## 3C-carborundum [No. 216], substitutional calcium on the silicon site (Ca_Si)
r2SCAN with HSE06 band edges results
zero phonon line (electron capture at charge +1): 1.28 eV
relaxation energy (electron capture at charge +1): 0.42 eV
mean phonon energy (electron capture at charge +1): 51 meV
lower bound on the Huang Rhys factor (electron capture at charge +1): 8.1
classical barrier to nonradiative capture (electron capture at charge +1): 0.45 eV
emission width at 300 K (electron capture at charge +1): 0.40 eV

## beta-Si3N4 [P63/m], Mn on Si's site
r2SCAN with HSE06 band edges results
remark: this method missed its lab check on levels
zero phonon line (hole capture at charge -2): 3.29 eV
relaxation energy (hole capture at charge -2): 0.73 eV
mean phonon energy (hole capture at charge -2): 101 meV
lower bound on the Huang Rhys factor (hole capture at charge -2): 7.2
classical barrier to nonradiative capture (hole capture at charge -2): 2.24 eV
emission width at 300 K (hole capture at charge -2): 0.65 eV